Calculated properties

## a-Si<sub>3</sub>N<sub>4</sub> with an areal density of 4.3 per nm² for NH<sub>2</sub> and 4.3 per nm² for NH, reaction C2H3O2* + H2O → AcOH + OH* at a full inhibitor layer of acetic acid (bound by AcOH + NH2* → C2H3O2* + NH3; 4.3 per nm²), slab cell with a surface area of 1.16 nm²
ωB97M-V//r2SCAN+rVV10 results
remark: r2SCAN+rVV10 missed its lab check on layers' densities and losses; its edge-sharing tetrahedra may be unusually reactive; one patch of a glass that a learned potential made; the saddle covers only part of the step; the slab has a lower form; the top comes before the co-reactant splits
activation barrier relative to the adsorbed state: 0.94 eV
TS energy relative to separated reactants: 0.33 eV

## Ge(100)-(2×1):Br with one Br per dimer atom, etch step (*Ge)GeBr3 → *GeBr + GeBr2(g) (GeBr2 leaving; once the site has reacted with 2 Br2), 1.28 nm² slab model
rev-vdW-DF2//r2SCAN+rVV10 results
remark: r2SCAN+rVV10 missed its lab check on barriers; includes the strain of a crowded layer
reaction barrier height: 0.18 eV

## methyl-functionalized amorphous SiO<sub>2</sub> (model of SiOCH) with 2.8 Si-CH<sub>3</sub>/nm² and 1.4 OH/nm², reaction C-H* + RuO4 → C-(RuO4·H)*, slab cell with a surface area of 1.45 nm²
optB88-vdW//r2SCAN+rVV10 results
remark: r2SCAN+rVV10 missed its lab check on barriers; a lower, reacted state exists; one patch of a glass that a learned potential made; the slab may have a lower form
activation barrier relative to the adsorbed state: 1.37 eV

## bare NiAl(110), etch step HBr(g) → Br (on 1 Al and 2 Ni) + H (on 1 Al and 1 Ni) (HBr breaking its H-Br bond), 0.92 nm² cell
rev-vdW-DF2//r2SCAN+rVV10 results
remark: not checked against measurements
E<sub>a</sub> from the adsorbed state: 0.04 eV
TS energy relative to separated reactants: -0.24 eV
reverse activation barrier, E<sub>a</sub>,rev: 1.12 eV

## clean Si(001)-(2×1) surface with a nearby Ge atom in the nearest equivalent top site without a bond to the reaction site, reaction PH3(g) → PH2* + H* (dissociative adsorption) at the two atoms of one dimer (bare Si and bare Si), lateral cell area of 2.36 nm²
HSE06-D3(BJ)//r2SCAN+rVV10 results
remark: r2SCAN+rVV10 missed its lab check on barriers; the adsorbed state is at another site
E<sub>a</sub> from the adsorbed state: 0.87 eV

## hydroxylated monoclinic HfO2(-111), with 2.3 terminal OH and 2.3 bridging OH per nm², reaction O-Hf(NEtMe)3* → O-Hf(NEtMe)(NMeCHMe)* + HNEtMe (hydrogen transfer between ligands; following O-H* + Hf(NEtMe)4 → O-Hf(NEtMe)3* + HNEtMe; the grafted Hf is bonded to two O of the surface), 1.31 nm² cell
rev-vdW-DF2//r2SCAN+rVV10 results
remark: not checked against measurements
activation energy relative to the initial point of the path: 1.49 eV
barrier for the back reaction of the adsorbed products: 0.41 eV
overall energy barrier including desorption (largest rise from any state to a later one): 2.19 eV

## bare W(110), reaction Mo(C6H6)2 → C12H11Mo* + H* (by C-H scission) at a full inhibitor layer of acetic acid (bound by AcOH → C2H3O2* + ½ H2; 7.4 per nm²), less one molecule per cell,, 1.48 nm² cell
rev-vdW-DF2//r2SCAN+rVV10 results
remark: not checked against measurements; a higher saddle may lie on the way; a lower path may exist; a spectator ligand has slipped on or left its metal
activation barrier relative to the adsorbed state: 4.55 eV

## clean TiN(100), reaction CHO2* → H* + CO2 at a full inhibitor layer of HCOOH (bound by HCOOH → CHO2* + ½ H2; 5.6 per nm²), slab cell with a surface area of 1.78 nm²
optB88-vdW//r2SCAN+rVV10 results
remark: r2SCAN+rVV10 missed its lab check on layers' densities and losses; a higher saddle may lie on the way
barrier height: 2.08 eV

## bare AlN(10-10), etch step CH3Cl(g) → CH3 (on 1 Al and 1 N) + Cl (on 1 Al) (CH3Cl breaking its C-Cl bond), 0.93 nm² cell
r2SCAN+rVV10 results
remark: not checked against measurements
E<sub>a</sub> (from the adsorbed state): 1.23 eV
barrier height relative to the separated reactants: 0.22 eV
reverse activation barrier: 3.02 eV

## Al<sub>2</sub>O<sub>3</sub> (amorphous), reaction Al-O + H2 → Al-H + H-O of one molecule with one Al-O bond, scission of a representative 1.83 Å bond, with 5 O around the attacked aluminum and 3 Al around the leaving oxygen, whose other bonds lie 98° and 107° from it
r2SCAN on r2SCAN+rVV10 geometries results
remark: barely checked against measurements; a learned potential made the glass; probably about 0.2 eV too low, to judge by coupled cluster on molecules; the search is unsure in glasses with a metal; includes the molecule's move from another atom, where it may react more easily
barrier to reaction from the molecule's energetically most favourable state beside the bond: 1.46 eV

## Si(001)-(2×1):H surface, apart from the reacting sites, reaction PH2C(CH3)3(g) → PHC(CH3)3* + H* (dissociative adsorption) at the two atoms of one dimer (bare Si and bare Si), lateral cell area of 2.36 nm²
r2SCAN+rVV10 results
remark: this method missed its lab check on barriers
E<sub>a</sub> from the adsorbed state: 0.59 eV
transition state energy with respect to the isolated reactants: -1.04 eV
barrier for the reverse reaction: 1.59 eV

## 4H-SiC (000-1) surface with all dangling bonds capped by H, reaction SiHCl(g) + H* → SiH2Cl* (insertion in a surface bond) at a surface C atom, lateral cell area of 0.98 nm²
RPBE//r2SCAN+rVV10 results
remark: not checked against measurements
E<sub>a</sub> from the adsorbed state: 1.19 eV
transition state energy with respect to the isolated reactants: 1.27 eV
barrier for the reverse reaction: 2.93 eV
E<sub>a</sub>,overall (largest energy increase from any state to a later one): 1.27 eV

## amorphous Si<sub>40</sub>O<sub>70</sub> cell representing SiOₓ at x = 1.75, reaction Si-O + NH3 → Si-NH2 + H-O of one molecule with one Si-O bond, for a representative 1.63 Å Si–O bond, attacked Si coordinated by 3 O and 1 Si, leaving O by 2 Si, Si–O–Si angle 147°
r2SCAN on r2SCAN+rVV10 geometries results
remark: barely checked against measurements; the glass is a bond-switching model; other bonds change too; probably about 0.2 eV too low, to judge by coupled cluster on molecules; includes the molecule's move from another atom, where it may react more easily; the attacked bond doesn't fully break
barrier to reaction from the molecule's energetically most favourable state beside the bond: 2.02 eV

## bare (110) surface of rutile TiO<sub>2</sub>, etch step CH3F(g) → CH3 (on 1 O) + F (on 1 Ti) (CH3F breaking its C-F bond), A = 1.15 nm² per surface cell
ωB97M-V//r2SCAN+rVV10 results
remark: not checked against measurements; sensitive to the slab's thickness
E<sub>a</sub> from the adsorbed state: 1.94 eV
TS energy relative to separated reactants: 1.18 eV
reverse activation barrier, E<sub>a</sub>,rev: 3.05 eV